a-InGaZnO₄, O atom (bonded to 2 In and 1 Zn; 3.86 Å from the defect) at interstitial H (charge -1; as a hydroxyl; nearest metals Zn at 2.5 Å, Zn at 2.6 Å, In at 2.6 Å, In at 2.8 Å and Ga at 2.9 Å) / LAK on r2SCAN geometries (remark: such values missed their lab check; a learned potential made the glass; metals trap two of the electrons, and in HSE06 such forms are almost never as stable as charge +1; includes a lasting rearrangement of the glass; the sign means little, as η is near 1) / ¹⁷O quadrupole coupling constant (C_Q) 4.39 MHz